Simulation summary

When La3PN5 (I4/mcm, tetragonal) is calculated with DFT-r2SCAN, the formation energy is -1.39 eV per atom.
We ran DFT-r2SCAN on CrV3S6 (P1, triclinic) and found that its formation energy is -1.15 eV per atom.
We ran DFT-r2SCAN on V2Ni21B6 (Fm-3m, cubic) and found that its formation energy is -0.27 eV per atom.
We ran DFT-r2SCAN on Ir12In2Si7 (P-6) and found that its formation energy is -0.52 eV per atom.
We ran DFT-r2SCAN on Mg6Au5 (Immm, orthorhombic) and found that its formation energy is -0.57 eV per atom.
We ran DFT-r2SCAN on Nb4VW3 (Pmmm, orthorhombic) and found that its formation energy is -0.02 eV per atom.
We ran DFT-r2SCAN on BaGaAl3 (I4mm, tetragonal) and found that its formation energy is -0.36 eV per atom.
We ran r²SCAN+rVV10 on C5H5Br2N (Pca21, orthorhombic) and found that its formation energy is -0.08 eV per atom.
We ran DFT-r2SCAN on YPd14Sn (P4/mmm, tetragonal) and found that its formation energy is -0.34 eV per atom.
When Sr3Cu4Zn2 (C2/m) is calculated with DFT-r2SCAN, the formation energy is -0.10 eV per atom.
When YbRhIn (Pnma, orthorhombic) is calculated with DFT-r2SCAN, the formation energy is -0.73 eV per atom.
When C16H16O7 (Fdd2) is calculated with r²SCAN+rVV10, the formation energy is -0.31 eV per atom.
We ran DFT-r2SCAN on Na3NbF7 (Cm, monoclinic) and found that its formation energy is -3.16 eV per atom.
When Mg3MnTe4 (Pmn21, orthorhombic) is calculated with r²SCAN+rVV10, the formation energy is -0.90 eV per atom.
When Sr3ScSn12 (P4/mmm, tetragonal) is calculated with DFT-r2SCAN, the formation energy is -0.34 eV per atom.
When Zr2Ir3Sn2 (R3m, rhombohedral) is calculated with DFT-r2SCAN, the formation energy is -0.75 eV per atom.